r²SCAN molecular dynamics predicts that one impact of a neutral 15 eV Ar atom on W(110) surface, bare before 14.2 F per nm² were added (normal incidence, trajectory passing 1.68 Å from a F atom 1.6 Å above the top and 1.37 Å from a F atom 1.3 Å above the top, slab at 0 K, depth measured down from the host's highest atom, negative above it) (remark: one trajectory, not a mean) has a slab kinetic energy at 71.4 fs of 4.64 eV, a slab kinetic energy at 87 fs of 3.34 eV, a slab kinetic energy at 101.1 fs of 3.17 eV, a slab kinetic energy at 114.6 fs of 3.65 eV, a slab kinetic energy at 127.9 fs of 3.33 eV and a slab kinetic energy at 169.4 fs of 5.14 eV.
r²SCAN gives Sc-substituted GaAs (F-43m, 3.12% Sc occupancy on the Ga site, 6.9×10²⁰ cm⁻³) (periodically repeated neutral dopants, lattice constants fixed at the undoped r2SCAN values, no SOC) (remark: not checked against measurements) a number of free charge carriers in the host bands per impurity atom of 0.00.
PBEsol ΔSCF on r²SCAN geometries predicts that an N atom (bonded to 5 Ti at 2.00 to 2.33 Å; 2.9 Å from the defect's centre; in the electrode's outer plane) at interstitial Cl (2.3 Å into the monoclinic ZrO2(010) from the electrode's outer plane) in a stack of TiN(001)/m-ZrO2(010)/TiN(001) stack with 5.5 extra O atoms per nm² (remark: atoms' shifts narrowly missed their lab check; one small model of the interface) has a defect-induced shift in the N 1s binding energy of the same atom of -0.20 eV, a N 1s chemical shift due to initial-state effects, relative to the same atom in the defect-free system of -0.19 eV and a final-state contribution to the N 1s core-level shift relative to the same atom without the defect of -0.01 eV.
RPBE//rev-vdW-DF2 predicts that the reaction HI* → H* + I* on Rh(111) precovered with 11.9 F per nm² (1.01 nm² cell) (remark: no saddle, as the path falls straight to the products) has a highest energy on the proposed pathway, referenced to products adsorbed on separate slabs of 0.57 eV.
r²SCAN+rVV10 gives a slab of Pca2_1 Hf0.5Zr0.5O2(001) in contact on both sides with the Si face of short-circuited CoSi2(001) electrodes (8 cation planes thick, ordered alloy, fluorite-type CoSi2 strained to fit the film, abrupt single-domain model, polarization counted from cubic fluorite, with 1/2 H added for each outermost cation at its top interface, polarized away from the top interface, planes counted from the interface that the polarization points away from) (remark: not checked against measurements; the electrode is strained by up to 5.1%) a plane-resolved DOS at E = EF in cation plane no. 1 of 0.021 per eV per cation, a plane-resolved DOS at E = EF in cation plane no. 2 of 0.0011 per eV per cation, a plane-resolved DOS at E = EF in cation plane no. 3 of 5.6e-05 per eV per cation, a plane-resolved DOS at E = EF in cation plane no. 4 of 6.2e-06 per eV per cation, a plane-resolved DOS at E = EF in cation plane no. 5 of 3.2e-05 per eV per cation and a plane-resolved DOS at E = EF in cation plane no. 6 of 0.00045 per eV per cation.
HSE06 on r²SCAN+rVV10 geometries gives La/P co-substituted Pca2₁ HfO2 (La on 3.12% of cation sites, P on 3.12% of cation sites) (zero stress, one Hf30LaPO64 SQS supercell, coherent switching path through the t-phase) (remark: not checked against measurements; the tetragonal structure is distorted) a ferroelectric switching energy barrier of 34.1 meV per formula unit.
HSE06 gives S_C-Be_C in diamond (carbon) (charge -1, spin 1/2, about Cs symmetry, nucleus: C with 3 C at 1.51 Å and 1 Be at 1.61 Å, 2.54 Å from the atom with the most spin) a carbon-13 contact hyperfine coupling of 25.5 MHz, an axial component b of the carbon-13 hyperfine tensor (A∥ = a + 2b) of 1.74 MHz, a ∫(ρ↑ − ρ↓) dV over the atom's Voronoi cell of 0.026 electrons, a Ns↑ − Ns↓ in the atom's PAW sphere of 0.003 electrons and a p-orbital spin population in the atom's PAW sphere of 0.008 electrons.
r²SCAN+rVV10 gives a lone Mg adatom on stepped Ru(0001) at the B step (triangular microfacet) (remark: this method missed its lab check on metal adatoms; the slab's magnetism may be an artefact) an energy change on adsorbing a free atom at the step's foot (negative if bound) of -3.084 eV.
PBEsol ΔSCF on r²SCAN+rVV10 geometries predicts that a C atom (in C2H5; bonded to 3 H and C; one of 2 alike) of the adsorbed product of the step ZnEt* → Zn* + Et* (earlier: ZnEt2 dissociates at its bond to Et) on bare Cu(111) (coverage 1.14 per nm²) (remark: its lab check passed, but had no case like this; the product may have lower forms) has a C 1s BE (vs. EF, one-point calibration to experiment) of 284.37 eV.
HSE06 gives P_Si-Hf_Si in alpha-quartz silica in #154 (charge 0, spin 1/2, about C1 symmetry, nucleus: Si with 4 O at 1.61 to 1.62 Å, 3.04 Å from the atom with the most spin) (remark: this charge is never the stable one; the isotropic part lacks core polarization) an eigenvalue of A(²⁹Si) closest to zero of -31.4 MHz, an intermediate-magnitude principal value of the ²⁹Si hyperfine tensor of -31.6 MHz and a ²⁹Si principal hyperfine coupling constant of largest magnitude of -41.1 MHz.
r²SCAN on HSE06 geometries gives vanadium at the Si position adjacent to P at the Si position in 4H-silicon carbide in #186 (4H polytype, charge 0, spin 1, on the quasi-cubic site of Si and the quasi-cubic site of Si, about C1 symmetry, nucleus: V with 4 C at 2.01 to 2.06 Å, part of the defect and with the most spin) (remark: not checked against measurements; the sign means little, as η is near 1) a ⁵¹V nuclear quadrupole coupling constant (NQCC) of 1.20 MHz.
DD-r²SCAN + one-dimensional multiphonon theory with HSE06 coupling gives Hf on La's site in hexagonal La2O3 in P-3m1 (net spin 1 μB at charge 0 and 0 μB at charge -1, in a metastable form at charge 0) (remark: one charge is never the lowest (negative U); near or past the s-wave limit, so it only shows fast capture; such values missed their lab check badly, and real capture can be far faster) a σn(T = 300 K) for direct multiphonon capture of an electron at a defect of charge 0 of 4.5e-14 cm².